Calculated properties

| formula | system | method | remark | result |
|---|---|---|---|---|
| gas-phase ligand exchange MoH2(EtCp)2 + Zn(C2H5)2 → MoH(C2H5)(EtCp)2 + ZnH(C2H5) | - | ωB97M-V//ωB97X-D3(BJ) | not checked against measurements | heat of reaction ΔH at 298 K 44.9 kJ mol⁻¹; free enthalpy of reaction ΔrG at 100 °C and 1 bar 57.4 kJ mol⁻¹; free enthalpy of reaction ΔrG at 200 °C and 1 bar 60.0 kJ mol⁻¹; free enthalpy of reaction ΔrG at 300 °C and 1 bar 62.3 kJ mol⁻¹; free enthalpy of reaction ΔrG at 400 °C and 1 bar 64.6 kJ mol⁻¹ |
| MgO(100) with each replaced O exchanged for 2 F, 2.8 per nm², starting from the bare surface | recoil ejection of F from the surface, F atom 2.01 Å below the topmost atom, with 4 F-Mg bonds to the surface, 17.41 eV recoil along the outward surface normal, 1.41 nm² cell, 0 K, single trajectory | r2SCAN molecular dynamics | - | local magnetic moment in the atomic spheres of the F at 4.09 fs 0.00 Bohr magnetons; local magnetic moment in the atomic spheres of the F at 8.42 fs 0.00 Bohr magnetons; local magnetic moment in the atomic spheres of the F at 12.45 fs 0.00 Bohr magnetons; local magnetic moment in the atomic spheres of the F at 17.79 fs 0.00 Bohr magnetons; local magnetic moment in the atomic spheres of the F at 24.25 fs 0.00 Bohr magnetons; local magnetic moment in the atomic spheres of the F at 29.97 fs 0.00 Bohr magnetons |
| amorphous phase of In-Ga-Zn-O with 2:3:1 cation stoichiometry | O atom (bonded to 1 In, 1 Ga and 1 Zn; to 1 In and 2 Ga without the defect; 3.79 Å from the defect) at an O vacancy (charge 0; the missing O was bonded to 2 Ga and 1 Zn; nearest metals Ga at 0.9 Å, Ga at 2.0 Å, Zn at 2.2 Å, Zn at 2.9 Å and Ga at 3.2 Å) | r2SCAN | not checked against measurements; a learned potential made the glass; includes a lasting rearrangement of the glass; with the core hole its sign may differ | initial-state O 1s core-level binding energy shift relative to the O average in the defect-free film -0.63 eV; initial-state O 1s core-level binding energy shift relative to the same atom in the defect-free structure -0.63 eV |
| elementary step H2O* → OH* + H* on (CH3)3CN-covered Mo(321) with 3.0 preadsorbed (CH3)3CN per nm² | supercell area of 1.67 nm² | RPBE//rev-vdW-DF2 | the layer rearranges into a lower form than its reference; the layer has a lower arrangement that the search missed; counts from the reactant's rearranged layer; the top may be too high, as its layer is in a higher form than the reactant's; the search may have missed a lower arrangement of the layer | intrinsic activation energy of the surface step, from the adsorbed reactant 0.77 eV |
| clean (100) facet of the cubic polymorph of TaN (distorted structure) | surface Ta atom (bonded to 5 N, and to O of the adsorbate; 0.5 Å below the adsorbate-free surface's top heavy atom) beside reacted SOCl2 (split into OS (on Ta) and 2 × Cl (on Ta)), adsorbed at an areal density of 0.65/nm² | RPBE ΔSCF on r2SCAN+rVV10 geometries | its lab check passed, but had no case like this; the thin slab distorts; the surface is metastable, as it has a lower form; the slab is probably too thin, so it may be 0.4 eV off; other products may be lower | Ta 4f7/2 CLS relative to the substrate component 0.02 eV |
| (111) surface of aluminum, initially bare, with 7.3 chlorine atoms added per square nanometer | recoil ejection of AlCl from the surface, kick along the outward normal to the group fragment of 1 Al and 1 Cl as a whole with ligands that it shared with its neighbours, which has 8 Al-Al and 1 Cl-Al bonds to the surface and whose Al lies 5.72 Å below the highest atom, 0.83 nm² cell at 0 K | RPBE on r2SCAN geometries | the same calculation in r2SCAN missed its lab check on differences between elements' cohesive energies | frozen-atom removal energy (to take neutral fragment of 1 Al and 1 Cl far away with every atom frozen) 1.73 eV |
| Si dangling bond with three C neighbors and an added S atom near the polar 4H-SiC/SiO2 interface | 0.8 Å into the 4H-SiC from its (0001) silicon-face interface with SiO2 (interface 1) | HISS | one site in one model; a lower structure may be missing; the passivant also bonds to other atoms; its rebonding leaves an atom further out short of a bond; the same calculation in HSE06 missed its lab check | Fermi level above the 4H-SiC VBM at which charge states 0 and -1 have equal formation energy 1.81 eV |
| amorphous phase of In-Ga-Zn-O with 1:1:4 cation stoichiometry | O atom (bonded to 2 In and 2 Zn; 3.67 Å from the defect) at an O vacancy with one H 3.6 Å away (charge -1; as H on metal; the missing O was bonded to 2 In and 2 Zn; the metals nearest to the vacant site are In at 1.8 Å, In at 2.1 Å, Zn at 2.3 Å, Zn at 2.4 Å and In at 3.5 Å) | HSE06 on r2SCAN geometries | such values missed their lab check; a learned potential made the glass; it may ionize in a larger cell; metals trap two of the electrons, and in HSE06 such forms are almost never as stable as charge +1 | ¹⁷O NMR quadrupolar coupling parameter C_Q 3.58 MHz |